{"compound": "baddeleyite-type HfO2", "system": "substitutional nitrogen impurity at the oxygen site paired with a substitutional niobium impurity at the hafnium site (N_O–Nb_Hf), charge +1, spin 1/2, on the O site with 3 Hf at a mean 2.08 Å, about C1 symmetry, nucleus: Hf with 6 O at 2.02 to 2.25 Å and 1 N at 2.23 Å, 2.23 Å from the atom with the most spin", "method": "r²SCAN on HSE06 geometries", "remark": "hardly checked against measurements for such a metal; this charge is never the stable one; the isotropic part lacks core polarization", "isotropic hyperfine coupling constant of ¹⁷⁷Hf [MHz]": -16.9, "axial part (A∥ − A_iso)/2 of the ¹⁷⁷Hf hyperfine tensor [MHz]": -0.62}